DFT results

- HfWSe4 (space group Pc): PET-MAD-S 1.6 (machine-learned potential) shear modulus (Hill average) 36.24 GPa, Young's modulus (Hill average) 96.47 GPa, Poisson's ratio (Hill average) 0.331, longitudinal speed of sound in a polycrystal 4.105 km/s, transverse speed of sound in a polycrystal 2.064 km/s, elastic Debye temperature 245.7 K
- Sn2GeSi7 (space group No. 160), ε_biax = -3% in the (0001) plane: r2SCAN density of states within about 0.2 eV of the Fermi level 0.107 states/eV per atom, energy relative to the unstrained cell 24.21 meV/atom, mean in-plane stress, positive in tension -5.681 GPa
- hexagonal Na3Sb (space group No. 194), ε_biax = -2.4% in the (11-20) plane: HSE06@PBE computed smallest direct gap 1.147 eV [measured: Na3Sb (hexagonal, P63/mmc): band gap 1.1 eV (n-type photocathode)]
- NbTiSr2O6 (space group No. 123), (110)-plane biaxial strain: +1.6%, cell clamped out of plane: PBEsol mean distance to the nearest neighbour 2.158 Å, shortest distance from Sr to its first shell of neighbours 2.818 Å, longest distance from Sr to its first shell of neighbours 2.846 Å